Simulation summary

Task: estimate the rev-vdW-DF2 result for the band of the scissor of CH2 bonded to two C (one mode per cell) at the reacting site after the step Si-H* + Ru(EtCp)(dmpd) → Si-Ru(EtCp)* + Hdmpd (dmpd = 2,4-dimethylpentadienyl) on Si(100)-(2×1), with one H on each dimer atom (1.2 nm² cell) (remark: the product may have lower forms).
Answer: harmonic wavenumber 1411 cm-1